Simulation summary

Calculations on PdAuAgIn (F-43m) ((111) biaxial strain, ε∥ = +1.5%, ε⊥ = 0) with LDA (VWN) yield a D(E) averaged from about 0.2 eV below to about 0.2 eV above EF of 0.324 states/eV per atom and an average electron speed at the Fermi level of 11.47 10⁵ m/s. Calculations on TiV3O8 (P2/m) ((001) biaxial strain, ε∥ = +1%, ε⊥ = 0) with rSCAN yield a magnetization M of 0.2 Bohr magnetons per atom. Calculations on RuPt2NiSi4 (Pm) with MACE-MPA-0 (machine-learned potential) yield a formation energy per atom of -0.6 eV atom⁻¹. Calculations on Ge6SSe2Te3 (C2/m) with GGA-PBEsol yield a ⟨dNN⟩ (Ge site, 6-fold coordination) of 2.851 Å. Calculations on Ag4BaN2 (I41/amd) with PET-MAD-S 1.6 (machine-learned potential) (remark: without LO-TO splitting) yield a maximum zone-center phonon frequency (no LO-TO splitting) of 544 cm-1. With GGA-PBEsol, we obtain for PtCoNi2B2 (Fmm2) (on the lattice of MnCoNi2B2) a D(E) averaged from about 0.2 eV below to about 0.2 eV above EF of 0.592 states/eV per atom, a spin polarisation near the Fermi level of 2.95 % and a largest atomic spin magnetic moment of 0.632 μB. With GGA-PBEsol, we obtain for YScAuGa (P-43m) (pressure: 3 GPa) a V/N of 20 A^3/atom. With rev-vdW-DF2, we obtain for Bi2CoNiO6 (P4mm) (ε_[001] = -1%, uniaxial) an average transverse strain of 0.208 %.